DFT results

| formula | symmetry | case | method | result |
|---|---|---|---|---|
| TiSnO4 | Pnc2 | - | r2SCAN0 | computed band gap 5.50 eV |
| NiCoSi | P63/mmc, no. 194 | using the PdNiSi cell parameters | PBEsol | density of states at the Fermi level 0.711 states/eV per atom; spin polarisation near the Fermi level -28.63 %; largest spin moment on one atom 0.357 μB |
| TiZrGe2 | Pmma, no. 51 | shear strain of +1.5% between the [010] and [001] directions | PBEsol | mean distance to the nearest neighbour 2.694 Å; shortest distance from Ge to its first shell of neighbours 2.694 Å; longest distance from Ge to its first shell of neighbours 3.069 Å |
| RhVHf2 | I41/amd, no. 141 | - | PBEsol | density of states within about 0.4 eV of the Fermi level 1.033 states/eV per atom |